First-principles data

rhombohedral NdB2C (R-3m, #166) by r²SCAN → phonon-limited resistivity at room temperature along the most conductive direction (r2SCAN) 29.00 μΩ cm, r2SCAN electrical resistivity anisotropy ratio (max/min) 2.02, r2SCAN electron-phonon resistivity at 77 K in the Ziman approximation 2.78 μΩ cm, phonon-limited TCR at room temperature 0.487 % per K, Drude momentum relaxation time at room temperature calculated with r²SCAN 9.2 fs, Drude plasma frequency calculated with r2SCAN 3.90 eV
(As2)(S6)2(As4O6)2 (R-3m), (10-11) surface by r²SCAN+rVV10 (remark: perhaps lowered by a distortion) → surface energy 0.04 J m⁻²
monoclinic ordered Hf0.5Ti0.5O2 (P21, #4) by a switching path (energies and Berry phases in r²SCAN) → ideal polarisation reversal field 13.2 MV/cm
LuCuO2 (P63/mmc), temperature: 300 by r²SCAN → lattice thermal conductivity along the c axis at room temperature (BTE, r2SCAN) 23.09 W/(m·K)
Ta6InSb (Pm-3), (210) surface by r²SCAN → surface energy 2.23 J m⁻²
orthorhombic AgAsS (Pnma, #62) by r²SCAN → ΔHf -0.12 eV/atom
orthorhombic Zn2AgTlAs2S6 (I222, #23) by r²SCAN → crystal density 4.72 g cm⁻³, energy relative to the most stable decomposition products 10 meV per atom, cohesive energy 3.10 eV/atom
triclinic Li2Ba3ZrP4O16 (P-1, #2) by r²SCAN → crystal density 3.94 g cm⁻³, energy relative to the most stable decomposition products 12 meV per atom, cohesive energy 5.83 eV/atom
Hg9Al2Ge4F24 (P-1) by r²SCAN+D4 → total magnetic moment per atom 0.00 μB per atom
monoclinic SbTe5 (P2/m, #10), (10-1) surface plane by r²SCAN+rVV10 (remark: perhaps lowered by a distortion) → surface energy 0.43 J m⁻²
Sc2S3 (Fddd), start: r²SCAN by GW (G0W0 from r²SCAN) → theoretical VBM–CBM gap 2.43 eV [measured: band gap = 2.78 eV]
monoclinic PdGeO4 (P2/m, #10), temperature: 300 by Boltzmann equation in r²SCAN → isotropic average of the lattice thermal conductivity tensor at room temperature (Boltzmann transport, r2SCAN meta-GGA) 34.15 W/(m·K), minimum over directions of the lattice thermal conductivity κl at room temperature from r2SCAN Boltzmann transport 25.72 W/(m·K), max/min LTC anisotropy at room temperature (DFT-r2SCAN + BTE) 1.82, r2SCAN Boltzmann-equation mean phonon linewidth relative to frequency at room temperature 0.90 %, fraction of the phonon thermal conductivity carried by interband tunneling at room temperature (r2SCAN BTE) 0.61 %
cubic In2LiS4 (Fd-3m, #227) by r²SCAN → crystal density 3.94 g cm⁻³, energy relative to the most stable decomposition products 160 meV per atom, cohesive energy 3.37 eV/atom, D(EF) 0.56 per eV per atom
monoclinic Tl2GeTe3 (P21/c, #14), temperature: 300 by r²SCAN+rVV10 → κL along the highest-κ direction at room temperature (r2SCAN, BTE) 0.28 W/(m·K), isotopically pure average lattice thermal conductivity at room temperature (r2SCAN, BTE) 0.25 W/(m·K), r2SCAN BTE 4ph share of heat-carrying phonon scattering at room temperature 21.1 %, Λ at κ_cum/κL = 0.5 (r2SCAN phonon BTE, 300 K) 11.1 nm, lattice thermal conductivity κa at room temperature from r2SCAN BTE calculations 0.25 W/(m·K), b-axis lattice thermal conductivity at room temperature from the Boltzmann transport equation with r2SCAN 0.23 W/(m·K) [measured: Tl2GeTe3 (Tl2SnTe3 type, Pnma): thermal conductivity = 0.29 W/(m K) (298 K, lattice part)]
cubic BiAgLi2 (F-43m, #216) by r²SCAN → modulus of rigidity 18 GPa, Young's modulus (Y) 47 GPa
Zr7NbMo (R3) by r²SCAN → total magnetic moment per atom 0.00 μB per atom
orthorhombic HgIBr (Cmc21, #36) by r²SCAN+rVV10 → total magnetic moment per atom 0.00 μB per atom
Cd2SnGe2Te3Se2 (P3m1) by r²SCAN → bulk modulus 37 GPa
tetragonal CdAs2 (P41212, #92), temperature: 300, bands: hse06, carriers: holes, doping: 19 by phonons at Γ and the response to a field (r²SCAN+rVV10) → zero-frequency dielectric constant ε(0) given to AMSET 12.5, effective polar optical phonon energy 16 meV
orthorhombic PtEr2BaO5 (Pnma, #62) by r²SCAN (remark: 4f moments left out) → total magnetic moment per atom 0.00 μB per atom
L12 Cu3Al (Pm-3m), (111) surface by r²SCAN → surface energy 1.47 J m⁻²
cubic IrBaP (P213, #198) by r²SCAN+rVV10 → ΔHf -1.09 eV/atom
rhombohedral TiHgO3 (R-3c, #167) by r²SCAN → crystal density 8.62 g cm⁻³, energy relative to the most stable decomposition products 73 meV per atom, cohesive energy 4.82 eV/atom
orthorhombic IrYGe (Pnma, #62) by r²SCAN → modulus of rigidity 72 GPa, Young's modulus (Y) 185 GPa
cubic perovskite SrFeO3 (Pm-3m) by r²SCAN, for the best-conducting or the mean polarisation (remark: above a zero of ε1 at 1.11 eV that is too damped to count) → Epl of the lowest plasmon mode (best-conducting or average polarization) 4.15 eV
orthorhombic Nb2ON2F (Cmmm, #65) by GGA-PBEsol → volume 11.8 Å^3/atom
Be2SnSiP4 (P-4m2) by HSE → smallest HSE06 direct gap between the first and second conduction bands near the band edge (up to 5 eV) 0.43 eV
cubic Zr2AlS4 (Fd-3m, #227) by r²SCAN → crystal density 3.95 g cm⁻³, energy relative to the most stable decomposition products 95 meV per atom, cohesive energy 5.37 eV/atom, D(EF) 0.61 per eV per atom
orthorhombic ordered TlSe0.5S0.5 (Fmmm, #69), (110) surface plane by r²SCAN+rVV10 → surface energy 0.34 J m⁻²
cubic In2RhMg (Fm-3m, #225) by r²SCAN → total magnetic moment per atom 0.00 μB per atom
triclinic ordered Cs0.5Li0.5GaSCl2 (P1, #1) by HSE → theoretical minimum vertical gap between the valence and conduction bands 4.84 eV, theoretical SOC-corrected band gap 4.74 eV, crystal density 2.85 g cm⁻³, energy relative to the most stable decomposition products 25 meV per atom
monoclinic Al2LiF7 (C2/c, #15) by r²SCAN → volume 9.9 Å^3/atom